First-principles data

evGW0@r2SCAN predicts that Zn3MgS2Se2 [R3m, rhombohedral] (uniaxial strain ε = +1% along [0001]) has a theoretical smallest direct gap of 3.034 eV.
GGA-PBEsol gives Sc4AuIn3 [P4/mmm] a V/N of 20.8 A^3/atom.
r²SCAN gives InZnZrHf [P4mm, tetragonal] a V/N of 19.8 A^3/atom.
SCAN predicts that MoWTa2 [P4mm, tetragonal] has a V/N of 16.4 A^3/atom.
HSE06+BSE predicts that titanium dioxide-II [Pbcn, orthorhombic] has an exciton binding energy (lowest direct state) of 0.439 eV, an energy of the first bright exciton of 3.784 eV and a n(589 nm) with excitonic effects of 2.653. Measurements on TiO2 (phase not stated) find a refractive index of 2.58. Measurements on TiO2 (rutile, P42/mnm) find an exciton binding energy of 4 meV.
SCAN+rVV10 predicts that ZnFr2F4 [I4/mmm, tetragonal] has a theoretical smallest direct gap of 5.911 eV.
HSE06+BSE predicts that BaO2 [Cmcm] (-1.2% uniaxial strain along [010]) has an exciton binding energy (lowest direct state) of 1.776 eV and a n(589 nm) with excitonic effects of 1.897. As measured, unstrained BaO2 (I4/mmm) has a refractive index of 1.85 (at 589 nm, greatest principal value).
vdW-DF2 predicts that Ga4Mn [Im-3m, cubic] (pressure: 8 GPa) has a net magnetic moment μ of 0.00 μ_B/atom.
r²SCAN gives Cs3La3Te5S [Cm] a mean bond length at the Te site for 3-fold coordination of 3.266 Å and a mean bond length at the S site for 3-fold coordination of 2.917 Å.
PET-OMAD-S (machine-learned potential) predicts that BiMo3 [Pm-3n, cubic] has a formation energy of 0.44 eV atom⁻¹.
SOGGA11 predicts that InB3P2Sb2 [C2, monoclinic] has a V/N of 17.7 A^3/atom.
MACE-MPA-0 (machine-learned potential) gives Pb2AlNaO6 [R3, rhombohedral] (remark: without LO-TO splitting) an ω_max(Γ) of 597 1/cm.
HSE predicts that GaLa2Te [Cmcm, orthorhombic] (remark: without LO-TO splitting) has an ω_max(Γ) of 160 1/cm.
r²SCAN gives Ga3As2Sb [Pmn2_1, orthorhombic] (lattice fixed to that of Al3As2Sb) a mean nearest-neighbour distance of 2.490 Å and a mean Ga-site bond distance (CN = 4) of 2.532 Å.
N12 predicts that VCuAs [P4/nmm] has a formation energy of -0.32 eV atom⁻¹.
HSE gives PdAu2AgIn [P3m1] an electronic DOS in a window of about ±0.2 eV centered on the Fermi energy of 0.302 states/eV per atom.
HSE gives SnBaP2O8 [C2/m, monoclinic] a theoretical smallest direct gap of 6.144 eV. When it is measured, the optical gap is 3.65 eV (UV absorption edge, UV-Vis absorption).
r²SCAN predicts that Lu3GeSe2 [Immm, orthorhombic] has an electronic DOS in a window of about ±0.2 eV centered on the Fermi energy of 0.248 states/eV per atom, a Hill-averaged shear modulus GH of 55.57 GPa, a modulus of elasticity (Hill average) of 135.7 GPa, a Poisson's ratio from the Hill-averaged bulk and shear moduli of 0.221, a longitudinal wave velocity of the polycrystalline aggregate of 4.114 km/s and a transverse elastic wave velocity in the polycrystal of 2.463 km/s.
M08-SO predicts that BeCd3S2Te2 [R3m, rhombohedral] has a theoretical band-gap energy of 2.39 eV.
HSE predicts that ZrNbN2 [P4/mmm] has an electronic DOS in a window of about ±0.4 eV centered on the Fermi energy of 0.393 states/eV per atom.
HSE gives mercurous fluoride [I4/mmm, tetragonal] a theoretical band-gap energy of 1.98 eV.
GGA-PBEsol predicts that ScGe2SbSe4S [Cm, monoclinic] has a theoretical band-gap energy of 0.58 eV.
MACE-MPA-0 (machine-learned potential) predicts that BaSrPtBr [P21/m] has a bulk elastic modulus of 22 GPa.
r²SCAN predicts that LuMgNS [P4/mmm, tetragonal] (lattice fixed to that of MgScNS) (remark: without LO-TO splitting) has an ω_max(Γ) of 463 1/cm.